Calculated properties

With LAK on r2SCAN geometries, we obtain for a Ga atom (bonded to 5 O; 3.23 Å from the defect) at interstitial H (charge -1; as H on metal; nearest metals Ga at 1.7 Å, Ga at 1.8 Å, Ga at 2.5 Å, In at 2.8 Å and Ga at 3.2 Å) in a-InGaZnO4 (cooling rate 270 K/ps) (remark: such values missed their lab check; a learned potential made the glass; usually not the lowest form at this charge; includes a lasting rearrangement of the glass; the sign means little, as η is near 1) a ⁷¹Ga quadrupolar coupling constant C_Q of -22.1 MHz.
With rev-vdW-DF2 in Quantum ESPRESSO on VASP's geometries, we obtain for the intermediate structure of parallel bilayer WSe2 halfway between the AbA BcB and AbA CaC configurations (stacking listed bottom to top, anions in uppercase) (remark: not checked against measurements; sensitive to the choice of valence shells) a ΔE_tot w.r.t. AbA BcB stacking of 13.86 meV per unit cell.
With rev-vdW-DF2, we obtain for an ordered monolayer of the carboxylic acid C9H18O2 (R-COOH → RCOO* + H*, R = octyl, H* on a surface anion) on bare Cu2O(111) (4.84 molecules per nm², 3 per cell) (remark: this kind of calculation missed its lab check; a non-stoichiometric surface may be more stable; not every molecule is bonded to the surface; protons moved, so the layer isn't quite the equation's product; includes a rearrangement of the surface) a ML thickness (top atom of uncoated substrate to top atom of film, leaving out H) of 10.6 angstrom.
Calculations on the gas-phase dissociative ionization e⁻ + Zn(OH)(iPr-amd) → Zn(OH)⁺ + iPr-amd + 2 e⁻ (iPr-amd: N,N'-diisopropylacetamidinato) with ωB97M-V//ωB97X-D3(BJ) (remark: not checked against measurements) yield a reaction threshold energy from thermochemistry at 0 K of 12.37 eV.
With r2SCAN meta-GGA, we obtain for Si-substituted Pca2₁ ZrO2, 6.25% of cation sites (coherent with the (001) plane of the polar phase at 0% biaxial strain, in its own most stable orientation, one SQS supercell (Zr30Si2O64)) (remark: not checked against measurements) a relative phase energy with the monoclinic film taken as zero of 23.3 meV per formula unit.
With RPBE//rev-vdW-DF2, we obtain for MoBr4 on (110)-oriented tetragonal MoSi2 with a mixed Mo/Si terminating layer (remark: the same calculation in rev-vdW-DF2 missed its lab check on binding energies) a harmonic ΔG_ads at 200 °C, 10 Pa of -1.87 eV, a harmonic ΔG_ads at 300 °C, 10 Pa of -1.57 eV and a harmonic ΔG_ads at 400 °C, 10 Pa of -1.28 eV.
Calculations on Cl-doped Σ5 (210)[001] symmetric tilt grain boundary in fcc Ir (substitutional at Ir site, 6.05 solute atoms/nm²) with r2SCAN + Landauer transport (remark: this method missed its lab check on pure metals' clean boundaries) yield an additional specific resistance due to the solute of 0.34 fΩ m², a RA product of 0.798 fΩ m², a mean electron reflectance of 62.1 % and a G/A (Landauer) of 0.7779 ×10¹⁵ S/m².
Calculations on 4H-SiC (P63mc) with a substitutional Ge concentration of 1.3×10²¹/cm³ (2.78% of Si lattice sites) (neutral dopant in a periodic supercell, hexagonal site with 4 C neighbors, undoped r2SCAN lattice parameters, 3m site symmetry, without SOC) with LAK on r2SCAN geometries (remark: the same calculation in HSE06 missed its lab check; another form is close in energy, and other methods may prefer it) yield a calculated doped-minus-undoped band gap difference using the host-like band edges of 0.012 eV.
Calculations on the reaction Rh(MeCp)(chd)(g) + 24 H2O(g) → Rh(s) + 12 CO2(g) + 63/2 H2(g) (chd: 1,3-cyclohexadiene) with optB88-vdW//rev-vdW-DF2 (remark: this method missed its lab check, putting depositions too far uphill) yield an electronic reaction energy ΔE_r of 9.36 eV, a reaction free energy ΔG(T = 200 °C, p_i = 1 bar for each gas) of -5.57 eV, a reaction free energy ΔG(T = 300 °C, p_i = 1 bar for each gas) of -7.53 eV and a reaction free energy ΔG(T = 400 °C, p_i = 1 bar for each gas) of -9.58 eV.
Calculations on a Zn atom (neighbours O at 1.85, 1.88 and 1.92 Å; nearest metal Zn at 2.89 Å; 4.51 Å from the defect) at an O vacancy (charge +1; the missing O was bonded to 2 Ga and 1 Zn; nearest metals Ga at 1.7 Å, Ga at 1.7 Å, Zn at 2.0 Å, Zn at 3.1 Å and Zn at 3.5 Å) in amorphous 1:3:6 indium-gallium-zinc oxide with LAK on r2SCAN geometries (remark: a learned potential made the glass; this form is never the stable one in HSE06) yield a local s spin magnetization inside the PAW sphere of 0.003 electrons, a p-electron spin moment of the atom within its PAW sphere of 0.003 electrons and a d-orbital spin population in the atom's PAW sphere of 0.001 electrons.
Calculations on Pt2CuIn in P4/mmm ((101) top surface, current in that plane and perpendicular to [010], single crystal with fully diffuse surfaces) with r2SCAN + a Boltzmann size-effect model (remark: not checked against measurements; its bulk resistivity comes from a calculation that missed its lab check) yield a ρ_film (5 nm, 295 K) of 23.7 μΩ cm, a ρ_film (10 nm, 295 K) of 15.8 μΩ cm and a ρ_film (20 nm, 295 K) of 11.5 μΩ cm.
With rev-vdW-DF2, we obtain for the dissociation of adsorbed SiClI2 into adsorbed SiClI and I on the Co/Si-terminated CoSi(100) surface (remark: not checked against measurements) a Δ_rE for separately adsorbed species of -0.08 eV.
Calculations on the reaction C6H17N2Si* + NH3 → SiMe2(NMe2)2 + NH2* at a full inhibitor layer of bis(dimethylamino)dimethylsilane (bound by SiMe2(NMe2)2 → SiC6H17N2* + ½ H2; 1.9 per nm²) on clean Ru(0001) surface (1.57 nm² supercell, gas pressure 10 Pa) with transition-state theory on optB88-vdW//r2SCAN+rVV10 (remark: r2SCAN+rVV10 missed its lab check on layers' densities and losses; the loss may only thin the layer; the reference surface relaxed to a lower form) yield a log10 of the net rate per site in s⁻¹ at 150 °C, ignoring competing reactions of -6.0, a log10 of the net rate per site in s⁻¹ at 250 °C, ignoring competing reactions of -4.6, a log10 of the net rate per site in s⁻¹ at 350 °C, ignoring competing reactions of -3.7 and a log10 of the net rate per site in s⁻¹ at 450 °C, ignoring competing reactions of -3.0.
With PBEsol + Boltzmann transport with a constant mean free path, we obtain for GePdZr in No. 62 (r2SCAN-relaxed structure, b < a < c) (remark: not checked against measurements; its Fermi surface is small, so slight doping could change this greatly) a [ρ(B) − ρ(0)]/ρ(0) (orbital, B ⊥ J, mean of three axes, Bλ = 100 T nm) of 4.7 %, a [ρ(B) − ρ(0)]/ρ(0) (orbital, B ⊥ J, mean of three axes, Bλ = 1000 T nm) of 150 %, a three-axis-averaged longitudinal orbital magnetoresistance at Bλ = 100 T·nm of 0.89 % and a three-axis-averaged longitudinal orbital magnetoresistance at Bλ = 1000 T·nm of 14 %.
With harmonic transition-state theory on r2SCAN+rVV10//rev-vdW-DF2, we obtain for the reaction NO* → N* + O* on Si-terminated PtSi(011) (axes b < a < c) (remark: the same calculation in rev-vdW-DF2 missed its lab check on barriers; the surface itself rearranges) a log₁₀(k_−1/s⁻¹), reverse step, per site with θ = 1 for each reacting adsorbate, T = 300 °C of -7.7.
With PBEsol with a finer k-mesh on r2SCAN+rVV10 geometries, we obtain for the CoSi2(110)/wz-AlN(0001)/CoSi2(110) stack in short circuit (single-domain ferroelectric 8 cation planes thick, misfit taken up by straining fluorite-type CoSi2, abrupt interfaces) (remark: the same calculation in r2SCAN+rVV10 missed its lab check; includes any change in the interface's bonding) a switching-induced shift of the electron injection barrier (P away from minus toward the electrode) of -1.02 eV.
With r2SCAN+rVV10, we obtain for the band of the O-H stretch of hydrogen-bonded OH bonded to Si (one mode per cell) at the reacting site after the step O-H* + SiPh(OMe)3 → O-SiPh(OMe)2* + MeOH on a-SiO2 (4.1 OH/nm²) (simulation cell of 1.5 nm²) (remark: one small patch, and a learned potential made the glass; the product may have lower forms) an average length of the stretching bonds of 0.977 angstrom, a Cartesian spring constant between the bonded atoms along the internuclear axis of 42.0 eV/Å² and a H-bond length d(H···O) of 1.79 angstrom.
With CCSD(T)//ωB97X-D3(BJ), we obtain for the vapor-phase ligand metathesis of Ga(CH3)3 with BCl3 giving Ga(CH3)2Cl and BCl2CH3 (remark: not checked against measurements) an enthalpy change from reactants to products at 298 K of -88.2 kJ/mol.
With r2SCAN meta-GGA, we obtain for Zr-doped Σ5 (210)[001] symmetric tilt grain boundary of bcc Mo (one segregated atom for every 0.89 nm² of boundary) (remark: not checked against measurements) a FS segregation energy with the solute staying at the site exposed by cleavage, substitutional site in bulk Mo as zero (negative = bound) of -1.09 eV.
Calculations on chlorine transfer to the surface (Al(CH3)2Cl* → Al(CH3)2* + Cl*) on θ-CuAl2(001) with Al termination and an initial N adatom density of 10.9 nm⁻² (A = 1.46 nm²) with optB88-vdW//rev-vdW-DF2 (remark: this method puts whole depositions too far uphill; the surface itself rearranges; may include a further rebuilding of the surface) yield a Δ_rE for separately adsorbed species of 0.75 eV.
Calculations on the removal of one surface atom as GaCl3(g) on GaN(10-10) (initially clean) + 3.0 HCl(ads) per nm² (cell area 0.99 nm²) with rev-vdW-DF2//r2SCAN+rVV10 (remark: not checked against measurements; an upper bound) yield an energy of removal at the most favourable site found, using surface ligands where any are needed of 6.18 eV.
With PBE0-D3(BJ), we obtain for the gas-phase reaction Y(SiMe3)3 → Y(SiMe3)2 + SiMe3 (remark: not checked against measurements) a BDE at 298 K of 210.8 kJ/mol and a molar reaction entropy Δ_rS_m at 298 K and 1 bar of 183 J/(mol K).
Calculations on the first intermediate in the aqueous cleavage of the Si-O bond of SiF3-OB(OH)2 (a cluster model of borosilicate glass) by F⁻ (3 further explicit waters, etchant at 1 mol/L, associative path; at this point: adduct) with ωB97M-V/SMD//B3LYP-D4 yield a WBI of the Si–O bond to the leaving group of 0.67, an IAO charge on the central Si atom of 2.06 e and a partial charge on the leaving oxygen from intrinsic atomic orbital analysis of -0.89 e.
Calculations on substitutional W on the Rh site (W_Rh) in RhSi (rhodium silicide) in No. 62 with RPBE (remark: not checked against measurements) yield a ΔE_f relative to the most stable W site (Rh-rich limit set by E_f = 0 for a native defect) of 2.17 eV, a ΔE_f relative to the most stable W site (Si-rich limit set by E_f = 0 for a native defect) of 0.00 eV and a defect formation energy relative to the lowest-energy W site, with chemical potentials halfway between their extremes of 0.00 eV.